When the initial uptake of HfCl4 after the inhibitor pyridine (100 Pa; a layer with a one-molecule gap in each cell wherever it stays) on bare Cu(111) versus hydroxylated monoclinic ZrO2(-111), with 4.5 bridging OH per nm² (precursor at 10 Pa) is calculated with transition-state theory on optB88-vdW//r2SCAN+rVV10 (no better than guessing on published processes) (remark: r2SCAN+rVV10 missed its lab check on sticking probabilities; first steps on ideal surfaces, not a film's selectivity; the limits are for a further step that takes 1 s or no time; this approach missed its lab check on selectivity; uptake on Cu(111) is rough; uptake on ZrO2 may be too high), the lower limit of log10 r_uptake(Cu(111)) − log10 r_uptake(ZrO2) at 150 °C is -8.1, the lower limit of log10 r_uptake(Cu(111)) − log10 r_uptake(ZrO2) at 250 °C is -9.6, the lower limit of log10 r_uptake(Cu(111)) − log10 r_uptake(ZrO2) at 350 °C is -10.6, the upper bound on log10 of the uptake-rate ratio, Cu(111) to ZrO2, at 150 °C is 0.0, the upper bound on log10 of the uptake-rate ratio, Cu(111) to ZrO2, at 250 °C is 0.0 and the upper bound on log10 of the uptake-rate ratio, Cu(111) to ZrO2, at 350 °C is 0.0.